DFT results

Q: What does r²SCAN with HSE06 band edges give for oxygen-site fluorine (F_{O}) in Nb₂O₂(SO₄)₃ [Pna2₁] (4a (0.12, 0.65, 0.23)) (remark: further charges may be stable)?
A: The PL FWHM (300 K, hole capture, initial charge 0) is 0.80 eV.

Task: estimate the DFT (r2SCAN) result for the (111) surface plane of cubic double perovskite barium zinc tungstate (terminated by half a layer of Zn, with BaO₃ beneath).
Answer: surface energy per unit area 1.0 J m⁻²